{"formula": "K16Na16SnO3(TeO3)15", "sg": "No. 143", "xc": "GLLB-SC", "computed excess of the least direct gap over the band gap in GLLB-SC [eV]": 0.00}
{"formula": "testibiopalladite (PdSbTe)", "case": "(100)-oriented surface", "xc": "RPBE", "adsorption energy of H by RPBE [eV]": 0.35, "adsorption energy of S by RPBE [eV]": 0.401, "adsorption energy of H less that of S by RPBE [eV]": -0.05}
{"formula": "Cr3S4-type FeTi2S4", "case": "(001)-oriented surface", "xc": "r²SCAN", "remark": "on (001), next to S and Ti", "barrier to splitting gaseous H2 in r2SCAN [eV]": 1.418, "energy of H2's fragments side by side in r2SCAN [eV]": 1.12, "transition-state energy for splitting H2 in r2SCAN [eV]": 1.42}
{"formula": "Ag26ZnF27", "sg": "No. 225", "case": "(100)-oriented surface", "xc": "r²SCAN", "work function [eV]": 4.71}
{"formula": "NaCu3Sb2", "sg": "No. 164", "xc": "r²SCAN", "net magnetic moment [μB per atom]": 0.00}
{"formula": "Sc3InO2", "sg": "Pmmn", "case": "(012) surface", "xc": "r²SCAN+rVV10", "work function [eV]": 3.76}
{"formula": "perovskite CdSnO3", "xc": "the study of doping limits (r²SCAN, against HSE06's band edges)", "n-type doping limit below the conduction-band bottom [eV]": -1.39, "p-type doping limit above the valence-band top [eV]": 1.68}
{"formula": "ZrNiSi", "sg": "No. 62", "case": "He_i center", "xc": "r²SCAN", "binding energy of one added He atom [eV]": -3.17, "volume that one added He atom takes up [Å³]": 5.5, "change of the cell's net moment with one He atom added [μB]": 0.00}
{"formula": "Ti2TaC2", "sg": "No. 15", "xc": "GGA-PBEsol", "net magnetic moment [μB per atom]": 0.00}
{"formula": "K2PbO3", "sg": "No. 36", "case": "start: r²SCAN", "xc": "G0W0 from r²SCAN", "least direct gap by G0W0 from r2SCAN [eV]": 3.57, "excess of the least direct gap over the band gap by G0W0 from r2SCAN [eV]": 0.02}
{"formula": "Lu3TlC", "sg": "No. 221", "case": "(310)-oriented surface", "xc": "r²SCAN", "surface energy [J/m²]": 1.73}
{"formula": "Al24RuB7N32", "sg": "P1", "xc": "r²SCAN", "volume [Å³ per atom]": 9.7}
{"formula": "Sc2TiN", "sg": "Immm", "xc": "r²SCAN+rVV10", "shear modulus [GPa]": 51, "Young's modulus [GPa]": 132}
{"formula": "LaGd2Ni9", "sg": "R-3m", "xc": "r²SCAN", "density [g/cm³]": 9.34, "energy above competing phases [meV/atom]": 5, "cohesive energy [eV/atom]": 4.79, "states at Fermi level [per eV per atom]": 0.77}
{"formula": "MgCo16Ge7O32", "sg": "No. 8", "xc": "HSE", "formation energy [eV per atom]": -1.62}
{"formula": "Pt5InSi", "sg": "No. 123", "case": "(113)-oriented surface", "xc": "r²SCAN", "work function [eV]": 5.02}